DFT results

compound; symmetry; theory; volume [Å³ per atom]
SnTe2; P-3m1; vdW-DF3-opt2; 31.1